Computed values

Formula	Symmetry	System	Theory	Remark	Result
triclinic C6H28N6S6Sn2	P-1	-	DD-r2SCANH	-	calculated smallest direct gap 5.190 eV
Mn3PdNi4	Pmm2	-	PBEsol	not the ground state; doubtful	calculated band gap 0.00 eV
orthorhombic In4GaP3As2	Imm2	-	PET-OMat-S (machine-learned potential)	-	lowest optical phonon at the zone centre (negative if imaginary) 47.43 cm⁻¹
tetragonal Mg5RhCu	P4/mmm	using the Mg5RhAg cell parameters	r2SCAN+SOC	-	density of states within about 0.2 eV of the Fermi level 0.405 states/eV per atom